{"formula": "amorphous InGaZnO4", "case": "O atom (bonded to 1 Ga and 2 Zn; to 1 In, 1 Ga and 1 Zn without the defect; 1.90 Å from the defect) at interstitial H (charge -1; as a hydroxyl; nearest metals Ga at 2.4 Å, Zn at 2.6 Å, In at 2.8 Å, Ga at 3.1 Å and Zn at 3.3 Å)", "xc": "r2SCAN", "remark": "such values missed their lab check; a learned potential made the glass; metals trap two of the electrons, and in HSE06 such forms are almost never as stable as charge +1; includes a lasting rearrangement of the glass", "¹⁷O NMR quadrupolar coupling parameter C_Q [MHz]": 3.90, "η (EFG)": 0.19}
{"formula": "amorphous In2O3", "case": "O atom (bonded to 4 In; 3.61 Å from the defect) at an O vacancy (charge +2; the missing O was bonded to 4 In; nearest metals In at 2.2 Å, In at 2.3 Å, In at 2.3 Å, In at 2.7 Å and In at 3.6 Å)", "xc": "HSE06 on r2SCAN geometries", "remark": "such values missed their lab check; a learned potential made the glass; includes a lasting rearrangement of the glass", "¹⁷O NMR quadrupolar coupling parameter C_Q [MHz]": 2.10}